crystal  space group  functional  result  experimental value
orthorhombic La2 O3  Pbcn, No. 60  derived from the RPA on formation and cohesion (on r2SCAN's orbitals)  random-phase approximation (RPA) formation energy E_f normalized per O atom -5.90 eV  -
orthorhombic Mg1 S4 Sc2  Imma, No. 74  r2SCAN meta-GGA  formation energy per atom -2.02 eV/atom  -
orthorhombic Ba1 O5 Sn2  Immm, No. 71  r2SCAN meta-GGA  formation energy per atom -1.91 eV/atom  -
GeTeS  Pmmn  r2SCAN+rVV10  density 4.72 g cm⁻³; decomposition energy (negative if stable) 115 meV/atom; energy of cohesion 3.32 eV/atom; total density of states (TDOS) at E_F 0.29 per eV per atom  GeTeS (α): density 5.1 g/cm³